We ran scalar-relativistic PBE0 on an isolated pair of neutral N and Mo atoms (lowest electronic state found, head-on collision, by centre-of-mass energy) (remark: not checked against measurements) and found that its apsis of the collision at 1 eV is 1.272 angstrom, its apsis of the collision at 3 eV is 1.235 angstrom, its apsis of the collision at 10 eV is 1.143 angstrom, its apsis of the collision at 30 eV is 1.006 angstrom, its apsis of the collision at 100 eV is 0.816 angstrom and its apsis of the collision at 300 eV is 0.627 angstrom.